Q: What does r²SCAN give for CuPdCa2 (P21/m, monoclinic)?
A: The elastic stiffness constant C46 is 0.2 GPa.

Q: What does r²SCAN give for Sn2Ga2Y (Cmcm, orthorhombic)?
A: The cell volume per atom is 22.5 Å3/atom.